According to HSE06+D3, C₆H₁₈BGaO (P2₁/c, monoclinic) has a calculated E_g of 6.85 eV. At the EAM (force field) level, Pt₂NiAl₃ (Ibam, orthorhombic) shows a volume of 16.3 Å³/atom.